Relaxed structures from a DFT study of these cases:
- bulk tetragonal (P4mm) PbTiO3; stress-free
- bulk cubic perovskite SrRuO3; stress-free
- bulk fcc Al; stress-free
- a shorted capacitor of tetragonal (P4mm) PbTiO3 (001) on SrO-ended SrRuO3(001) and under Al(001); 17 cation planes thick, ending in TiO2, cubic perovskite SrRuO3 and fcc Al strained to fit the film, abrupt single-domain model

They can include metastable forms, forms that only their symmetry keeps from distorting, and reference structures, such as a clean host or a free molecule. Many lattices were held, and may come from another functional. Learned potentials proposed many of the starting structures, and made any amorphous part.

A periodic stack of film and electrode (10 Al, 36 O, 8 Pb, 3 Ru, 4 Sr and 9 Ti atoms), relaxed in r2SCAN+rVV10 with its third lattice vector free:
70
Lattice="3.8785 0 0 0 3.8785 0 0 1.9393 60.3367" pbc="T T T"
Ti 1.939 1.939 1.628
O 0 1.939 1.906
O 1.939 3.879 1.907
Pb 0 3.879 3.547
O 1.939 1.939 3.934
Ti 1.939 1.939 5.727
O 0 1.939 6.029
O 1.939 3.879 6.03
Pb 0 3.879 7.652
O 1.939 1.939 8.067
Ti 1.939 1.939 9.85
O 0 1.939 10.164
O 1.939 3.879 10.164
Pb 0 3.879 11.776
O 1.939 1.939 12.207
Ti 1.939 1.939 13.985
O 0 1.939 14.308
O 1.939 3.879 14.308
Pb 0 3.879 15.909
O 1.939 1.939 16.354
Ti 1.939 1.939 18.126
O 0 1.939 18.458
O 1.939 3.879 18.459
Pb 0 3.879 20.05
O 1.939 1.939 20.51
Ti 1.939 1.939 22.279
O 0 1.939 22.625
O 1.939 3.879 22.625
Pb 0 3.879 24.206
O 1.939 1.939 24.699
Ti 1.939 1.939 26.462
O 0 1.939 26.828
O 1.939 3.879 26.828
Pb 0 3.879 28.388
O 1.939 1.939 28.903
Ti 1.939 1.939 30.663
O 0 1.939 31.105
O 1.939 3.879 31.104
Al 0 1.939 32.947
Al 1.939 3.879 32.946
Al 0 3.879 34.937
Al 1.939 1.939 35.028
Al 0 1.939 37.077
Al 1.939 3.879 37.119
Al 1.939 1.939 39.227
Al 0 3.879 39.21
Al 0 1.939 41.105
Al 1.939 3.879 42.043
O 1.939 3.879 43.823
Sr 0 1.939 44.334
O 1.939 1.939 45.953
O 0 3.879 45.953
Ru 1.939 3.879 45.989
O 1.939 3.879 47.988
Sr 0 1.939 48.067
O 1.939 1.939 50.016
O 0 3.879 50.016
Ru 1.939 3.879 50.017
Sr 0 1.939 51.97
O 1.939 3.879 52.038
Ru 1.939 3.879 54.021
O 1.939 1.939 54.129
O 0 3.879 54.128
Sr 0 1.939 55.818
O 1.939 3.879 56.111
Ti 1.939 3.879 57.908
O 1.939 1.939 58.118
O 0 3.879 58.118
Pb 0 1.939 59.815
O 1.939 3.879 60.154

A periodic stack of film and electrode (10 Al, 36 O, 8 Pb, 3 Ru, 4 Sr and 9 Ti atoms), relaxed in r2SCAN+rVV10 with its third lattice vector free:
70
Lattice="3.8785 0 0 0 3.8785 0 0 1.9393 60.4078" pbc="T T T"
Pb 0 0 0.003
O 0 1.939 1.561
O 1.939 3.879 1.561
Ti 1.939 1.939 1.932
O 1.939 1.939 3.694
Pb 0 3.879 4.196
O 0 1.939 5.773
O 1.939 3.879 5.773
Ti 1.939 1.939 6.126
O 1.939 1.939 7.892
Pb 0 3.879 8.372
O 0 1.939 9.962
O 1.939 3.879 9.962
Ti 1.939 1.939 10.305
O 1.939 1.939 12.074
Pb 0 3.879 12.536
O 0 1.939 14.134
O 1.939 3.879 14.133
Ti 1.939 1.939 14.467
O 1.939 1.939 16.24
Pb 0 3.879 16.687
O 0 1.939 18.292
O 1.939 3.879 18.291
Ti 1.939 1.939 18.616
O 1.939 1.939 20.395
Pb 0 3.879 20.825
O 0 1.939 22.442
O 1.939 3.879 22.442
Ti 1.939 1.939 22.752
O 1.939 1.939 24.542
Pb 0 3.879 24.94
O 0 1.939 26.577
O 1.939 3.879 26.576
Ti 1.939 1.939 26.86
O 1.939 1.939 28.669
Pb 0 3.879 29.013
O 0 1.939 30.707
O 1.939 3.879 30.707
Ti 1.939 1.939 30.92
O 1.939 1.939 32.716
Sr 0 3.879 33.013
O 0 1.939 34.701
O 1.939 3.879 34.699
Ru 1.939 1.939 34.809
O 1.939 1.939 36.793
Sr 0 3.879 36.862
O 0 1.939 38.815
Ru 1.939 1.939 38.817
O 1.939 3.879 38.816
O 1.939 1.939 40.844
Sr 0 3.879 40.765
Ru 1.939 1.939 42.842
O 0 1.939 42.877
O 1.939 3.879 42.876
Sr 0 3.879 44.494
O 1.939 1.939 45.009
Al 1.939 1.939 46.789
Al 0 3.879 47.708
Al 0 1.939 49.595
Al 1.939 3.879 49.575
Al 1.939 1.939 51.679
Al 0 3.879 51.724
Al 1.939 3.879 53.767
Al 0 1.939 53.851
Al 1.939 1.939 55.838
Al 0 3.879 55.838
O 1.939 1.939 57.679
O 0 3.879 57.679
Ti 1.939 3.879 58.125
O 1.939 3.879 59.882
